{"formula": "KSbSe2", "sg": "P4/mbm, no. 127", "xc": "MS1", "enthalpy of formation [eV/atom]": -0.46}
{"formula": "CoRhAs2", "sg": "P2_1/m, no. 11", "xc": "RPA@r2SCAN", "enthalpy of formation [eV/atom]": -0.37}
{"formula": "ZrRu5Si4", "sg": "P4/mmm, no. 123", "xc": "MACE-MPA-0 (machine-learned potential)", "enthalpy of formation [eV/atom]": -0.63}
{"formula": "FePt4AgGa2", "sg": "P4/mmm", "xc": "GGA-PBEsol", "remark": "not the ground state", "enthalpy of formation [eV/atom]": -0.36}
{"formula": "Sc5BiTe4", "sg": "Immm, no. 71", "xc": "SCAN+rVV10", "enthalpy of formation [eV/atom]": -1.15}
{"formula": "LaCuAg3Si2", "sg": "Amm2, no. 38", "xc": "N12", "remark": "doubtful: it includes the strain energy of another functional's geometry", "enthalpy of formation [eV/atom]": -0.39}
{"formula": "CdRhCo2C", "sg": "P4/mmm, no. 123", "xc": "mBEEF", "remark": "doubtful: it includes the strain energy of another functional's geometry", "enthalpy of formation [eV/atom]": 0.12}
{"formula": "SnSi4C", "sg": "P3m1, no. 156", "xc": "LDA", "enthalpy of formation [eV/atom]": 0.29}
{"formula": "Mg3Se2Te", "sg": "P3m1, no. 156", "xc": "MS2", "remark": "doubtful: it includes the strain energy of another functional's geometry", "enthalpy of formation [eV/atom]": -1.20}
{"formula": "CsTlSnF6", "sg": "P312, no. 149", "xc": "r²SCAN", "enthalpy of formation [eV/atom]": -2.70}
{"formula": "MnB2GeO6", "sg": "R-3, no. 148", "case": "FM", "xc": "r2SCAN+rVV10", "enthalpy of formation [eV/atom]": -2.31}
{"formula": "BaHSI", "sg": "P63mc", "xc": "LAK", "enthalpy of formation [eV/atom]": -1.59}
{"formula": "Ba3SiO", "sg": "Pm-3m", "xc": "r²SCAN", "enthalpy of formation [eV/atom]": -1.38}
{"formula": "Ca2Ni6GaC", "sg": "R-3m, no. 166", "xc": "N12", "remark": "doubtful: it includes the strain energy of another functional's geometry", "enthalpy of formation [eV/atom]": -0.24}
{"formula": "Ti4MoCo", "sg": "Cmmm, no. 65", "xc": "MACE-MPA-0 (machine-learned potential)", "enthalpy of formation [eV/atom]": -0.17}
{"formula": "Sr2HfZrP4", "sg": "P-1, no. 2", "xc": "MACE-MPA-0 (machine-learned potential)", "enthalpy of formation [eV/atom]": -1.05}
{"formula": "AgCuSe", "sg": "P6_3/mmc, no. 194", "xc": "PET-MAD-S 1.6 (machine-learned potential)", "enthalpy of formation [eV/atom]": -0.05}
{"formula": "Hg3PbTe4", "sg": "Pm-3m, no. 221", "xc": "r²SCAN", "enthalpy of formation [eV/atom]": -0.13}
{"formula": "CuNi3Au3In3", "sg": "P3m1, no. 156", "xc": "r²SCAN", "enthalpy of formation [eV/atom]": -0.09}
{"formula": "In2Ga2NSb3", "sg": "P3m1, no. 156", "xc": "LDA", "enthalpy of formation [eV/atom]": 0.18}
{"formula": "Nb4SO7", "sg": "R3, no. 146", "xc": "GGA-PBEsol", "enthalpy of formation [eV/atom]": -2.27}
{"formula": "Ba3SrFe2Se9", "sg": "P3m1, no. 156", "xc": "HSE06", "remark": "not the ground state; doubtful: it includes the strain energy of another functional's geometry", "enthalpy of formation [eV/atom]": -1.13}
{"formula": "double perovskite Sr2CoNbO6", "sg": "Fm-3m, no. 225", "xc": "LDA", "enthalpy of formation [eV/atom]": -2.89}
{"formula": "HfTi2N3", "sg": "P2_1/m, no. 11", "xc": "MACE-MPA-0 (machine-learned potential)", "enthalpy of formation [eV/atom]": -1.78}
{"formula": "KSnSb", "sg": "P63mc", "xc": "PET-MAD-S 1.6 (machine-learned potential)", "enthalpy of formation [eV/atom]": -0.45}
{"formula": "ZnHg4S2Se3", "sg": "Imm2, no. 44", "xc": "GGA-PBEsol", "enthalpy of formation [eV/atom]": -0.27}
{"formula": "PdNiIn2", "sg": "P3m1, no. 156", "xc": "GGA-PBEsol", "enthalpy of formation [eV/atom]": 0.07}
{"formula": "SrLaNaSTe2", "sg": "Cmcm, no. 63", "xc": "PET-OMAD-S (machine-learned potential)", "enthalpy of formation [eV/atom]": -1.48}
{"formula": "Cu2ZnHfS4", "sg": "I-4, no. 82", "xc": "GGA-PBEsol", "enthalpy of formation [eV/atom]": -0.80}
{"formula": "Ca3Bi3As2PS3", "sg": "Cm, no. 8", "xc": "PET-MAD-S 1.6 (machine-learned potential)", "enthalpy of formation [eV/atom]": -1.07}
{"formula": "Rb2TaNbO6", "sg": "Imm2, no. 44", "xc": "GGA-PBEsol", "enthalpy of formation [eV/atom]": -2.63}
{"formula": "TiSiC2", "sg": "P6_3mc, no. 186", "xc": "LDA", "remark": "doubtful: it includes the strain energy of another functional's geometry", "enthalpy of formation [eV/atom]": -0.08}